{"formula": "β-quartz SiO₂", "xc": "PBEsol", "energy relative to the Ama2 structure [meV/atom]": 8.31}